Computed values

When S$_{2}$Sb$_{5}$Se$_{5}$ in C2/m is calculated with r²SCAN+rVV10, the net magnetization is 0.0 μ_B/atom.
We ran DFT-r2SCAN on CTa$_{3}$ in R-3c and found that its net magnetization is 0.0 μ_B/atom.
When In$_{22}$O$_{32}$SnZn in P-42m is calculated with r²SCAN+rVV10, the ρλ is 45.8 10⁻¹⁶ Ω m², the ρλ along the best axis is 44.8 10⁻¹⁶ Ω m², the resistivity–mean free path product along the least favorable axis is 46.4 10⁻¹⁶ Ω m² and the transport spin polarization (negative if minority spins dominate) is 0.00 %.
When CuRu3O12 in R3c is calculated with r²SCAN+U, the calculated minimum direct band gap is 0.07 eV.